Simulation summary

According to r2SCAN meta-GGA, Fe3Sn2S2 in R-3m has an occupation n_3d per Fe atom of 6.7, a centre of gravity of the occupied Fe 3d states with respect to the Fermi energy of -3.18 eV, an occupation n_5s per Sn atom of 1.7, a centre of gravity of the occupied Sn 5s states with respect to the Fermi energy of -7.78 eV, an occupation n_5p per Sn atom of 2.6 and a centre of gravity of the occupied Sn 5p states with respect to the Fermi energy of -3.92 eV.
According to r2SCAN meta-GGA, TiTa3W4 in Immm has an occupation n_3d per Ti atom of 2.8, a centre of gravity of the occupied Ti 3d states with respect to the Fermi energy of -1.35 eV, an occupation n_5d per Ta atom of 4.1, a centre of gravity of the occupied Ta 5d states with respect to the Fermi energy of -1.95 eV, an occupation n_5d per W atom of 5.0 and a centre of gravity of the occupied W 5d states with respect to the Fermi energy of -2.27 eV.
According to r2SCAN meta-GGA, Mg3GaSn2 in C2/c has an occupation n_4s per Ga atom of 1.6, a centre of gravity of the occupied Ga 4s states with respect to the Fermi energy of -5.71 eV, an occupation n_4p per Ga atom of 2.6, a centre of gravity of the occupied Ga 4p states with respect to the Fermi energy of -2.99 eV, an occupation n_5s per Sn atom of 1.7 and a centre of gravity of the occupied Sn 5s states with respect to the Fermi energy of -7.14 eV.
According to r2SCAN meta-GGA, La2YPt4Ga3 in P-4m2 has an occupation n_5d per La atom of 2.0, a centre of gravity of the occupied La 5d states with respect to the Fermi energy of -2.66 eV, an occupation n_4f per La atom of 0.2, a centre of gravity of the occupied La 4f states with respect to the Fermi energy of -2.20 eV, an occupation n_4d per Y atom of 2.1 and a centre of gravity of the occupied Y 4d states with respect to the Fermi energy of -2.69 eV.
At the r2SCAN meta-GGA level, Nb2AuC in R3m shows an occupation n_4d per Nb atom of 4.1, a centre of gravity of the occupied Nb 4d states with respect to the Fermi energy of -3.18 eV, an occupation n_5d per Au atom of 9.6, a centre of gravity of the occupied Au 5d states with respect to the Fermi energy of -4.75 eV, an occupation n_2p per C atom of 3.2 and a centre of gravity of the occupied C 2p states with respect to the Fermi energy of -4.67 eV.
At the r2SCAN+rVV10 level, Au(AsF6)F in P21/c shows an occupation n_5d per Au atom of 9.2, a barycentre of the filled part of the Au 5d band referenced to the valence band edge E_v of -1.96 eV, an occupation n_4s per As atom of 0.6, a barycentre of the filled part of the As 4s band referenced to the valence band edge E_v of -10.61 eV, an occupation n_4p per As atom of 0.9 and a barycentre of the filled part of the As 4p band referenced to the valence band edge E_v of -6.83 eV.
According to r2SCAN meta-GGA, MgAg5Ga2 in I4/mmm has an occupation n_4d per Ag atom of 9.8, a centre of gravity of the occupied Ag 4d states with respect to the Fermi energy of -5.24 eV, an occupation n_4s per Ga atom of 1.5, a centre of gravity of the occupied Ga 4s states with respect to the Fermi energy of -6.35 eV, an occupation n_4p per Ga atom of 2.7 and a centre of gravity of the occupied Ga 4p states with respect to the Fermi energy of -3.24 eV.
At the r2SCAN meta-GGA level, MgNi5As2 in Immm shows an occupation n_3d per Ni atom of 8.9, a centre of gravity of the occupied Ni 3d states with respect to the Fermi energy of -2.08 eV, an occupation n_4s per As atom of 1.7, a centre of gravity of the occupied As 4s states with respect to the Fermi energy of -12.64 eV, an occupation n_4p per As atom of 4.0 and a centre of gravity of the occupied As 4p states with respect to the Fermi energy of -5.27 eV.